At the derived from diffusion Monte Carlo on cohesion (with LDA's fixed nodes) and from the RPA on formation and cohesion (on r²SCAN's orbitals) level, trigonal MgIBr [P3m1, trigonal] shows a cohesive-energy deficit in the random-phase approximation (RPA) of 0.17 eV per atom. According to derived from diffusion Monte Carlo on cohesion (with LDA's fixed nodes) and from the RPA on formation and cohesion (on r²SCAN's orbitals), orthorhombic phosphorus oxynitride (PON) [I212121, orthorhombic] has a cohesive-energy deficit in the random-phase approximation (RPA) of 0.26 eV per atom. At the derived from diffusion Monte Carlo on cohesion (with LDA's fixed nodes) and from the RPA on formation and cohesion (on r²SCAN's orbitals) level, cubic double perovskite Sr2AlSbO6 shows a cohesive-energy deficit in the random-phase approximation (RPA) of 0.22 eV per atom. At the derived from diffusion Monte Carlo on cohesion (with LDA's fixed nodes) and from the RPA on formation and cohesion (on r²SCAN's orbitals) level, rhombohedral aluminum fluoride shows a cohesive-energy deficit in the random-phase approximation (RPA) of 0.29 eV per atom. According to derived from diffusion Monte Carlo on cohesion (with LDA's fixed nodes) and from the RPA on formation and cohesion (on r²SCAN's orbitals), hexagonal lithium fluoride (LiF) [P63/mmc, hexagonal] has a cohesive-energy deficit in the random-phase approximation (RPA) of 0.24 eV per atom. According to derived from diffusion Monte Carlo on cohesion (with LDA's fixed nodes) and from the RPA on formation and cohesion (on r²SCAN's orbitals), rock salt calcium telluride [Fm-3m, cubic] has a cohesive-energy deficit in the random-phase approximation (RPA) of 0.27 eV per atom. According to derived from diffusion Monte Carlo on cohesion (with LDA's fixed nodes) and from the RPA on formation and cohesion (on r²SCAN's orbitals), rhombohedral aluminum carbide has a cohesive-energy deficit in the random-phase approximation (RPA) of 0.33 eV per atom. According to derived from diffusion Monte Carlo on cohesion (with LDA's fixed nodes) and from the RPA on formation and cohesion (on r²SCAN's orbitals), monoclinic boron carbide (B4C) [Cc, monoclinic] has a cohesive-energy deficit in the random-phase approximation (RPA) of 0.45 eV per atom. At the derived from diffusion Monte Carlo on cohesion (with LDA's fixed nodes) and from the RPA on formation and cohesion (on r²SCAN's orbitals) level, triclinic barium hexafluoroantimonate (BaSb2F12) [P-1, triclinic] shows a cohesive-energy deficit in the random-phase approximation (RPA) of 0.24 eV per atom. According to derived from diffusion Monte Carlo on cohesion (with LDA's fixed nodes) and from the RPA on formation and cohesion (on r²SCAN's orbitals), tetragonal BeAl2SiN4 [I-42m, tetragonal] has a cohesive-energy deficit in the random-phase approximation (RPA) of 0.23 eV per atom. According to derived from diffusion Monte Carlo on cohesion (with LDA's fixed nodes) and from the RPA on formation and cohesion (on r²SCAN's orbitals), orthorhombic MgAl2SiC3 [Pnma, orthorhombic] has a cohesive-energy deficit in the random-phase approximation (RPA) of 0.27 eV per atom. At the derived from diffusion Monte Carlo on cohesion (with LDA's fixed nodes) and from the RPA on formation and cohesion (on r²SCAN's orbitals) level, rhombohedral Al3O3N [R-3m, rhombohedral] shows a cohesive-energy deficit in the random-phase approximation (RPA) of 0.25 eV per atom. At the derived from diffusion Monte Carlo on cohesion (with LDA's fixed nodes) and from the RPA on formation and cohesion (on r²SCAN's orbitals) level, monoclinic Sb2TeS2O14 [C2/m, monoclinic] shows a cohesive-energy deficit in the random-phase approximation (RPA) of 0.25 eV per atom. At the derived from diffusion Monte Carlo on cohesion (with LDA's fixed nodes) and from the RPA on formation and cohesion (on r²SCAN's orbitals) level, tetragonal MgBeSe2 [I-42d, tetragonal] shows a cohesive-energy deficit in the random-phase approximation (RPA) of 0.16 eV per atom. According to derived from diffusion Monte Carlo on cohesion (with LDA's fixed nodes) and from the RPA on formation and cohesion (on r²SCAN's orbitals), monoclinic BeB2C2 [Cc, monoclinic] has a cohesive-energy deficit in the random-phase approximation (RPA) of 0.40 eV per atom. According to derived from diffusion Monte Carlo on cohesion (with LDA's fixed nodes) and from the RPA on formation and cohesion (on r²SCAN's orbitals), rhombohedral Be2SbO3F [R3, rhombohedral] has a cohesive-energy deficit in the random-phase approximation (RPA) of 0.19 eV per atom. According to derived from diffusion Monte Carlo on cohesion (with LDA's fixed nodes) and from the RPA on formation and cohesion (on r²SCAN's orbitals), T2-MgAl2C2 has a cohesive-energy deficit in the random-phase approximation (RPA) of 0.25 eV per atom. According to derived from diffusion Monte Carlo on cohesion (with LDA's fixed nodes) and from the RPA on formation and cohesion (on r²SCAN's orbitals), rhombohedral barium hexafluorosilicate (BaSiF6) [R-3m, rhombohedral] has a cohesive-energy deficit in the random-phase approximation (RPA) of 0.31 eV per atom. According to derived from diffusion Monte Carlo on cohesion (with LDA's fixed nodes) and from the RPA on formation and cohesion (on r²SCAN's orbitals), orthorhombic tellurium dioxide (TeO2) [Pbcn, orthorhombic] has a cohesive-energy deficit in the random-phase approximation (RPA) of 0.01 eV per atom. At the derived from diffusion Monte Carlo on cohesion (with LDA's fixed nodes) and from the RPA on formation and cohesion (on r²SCAN's orbitals) level, CaSiF6 [R-3] shows a cohesive-energy deficit in the random-phase approximation (RPA) of 0.28 eV per atom. At the derived from diffusion Monte Carlo on cohesion (with LDA's fixed nodes) and from the RPA on formation and cohesion (on r²SCAN's orbitals) level, fluorite-type strontium chloride shows a cohesive-energy deficit in the random-phase approximation (RPA) of 0.22 eV per atom. At the derived from diffusion Monte Carlo on cohesion (with LDA's fixed nodes) and from the RPA on formation and cohesion (on r²SCAN's orbitals) level, rhombohedral barium orthoborate (Ba3(BO3)2) [R-3c, rhombohedral] shows a cohesive-energy deficit in the random-phase approximation (RPA) of 0.24 eV per atom. According to derived from diffusion Monte Carlo on cohesion (with LDA's fixed nodes) and from the RPA on formation and cohesion (on r²SCAN's orbitals), r-boron monosulfide has a cohesive-energy deficit in the random-phase approximation (RPA) of 0.30 eV per atom.